Computed values

cubic Y2O3, Fe_Y center, charge +1, spin 2, on the Y site with 6 O at a mean 2.28 Å, about Ci symmetry, nucleus: Y with 6 O at 2.23 to 2.33 Å, 4.01 Å from the atom with the most spin, mean of 2 alike by PBEsol on HSE06 geometries (remark: hardly checked against measurements for such a metal; the isotropic part lacks core polarization) → isotropic hyperfine constant a of yttrium-89 -0.65 MHz, ⁸⁹Y uniaxial hyperfine constant (A∥ − a_iso)/2 -0.16 MHz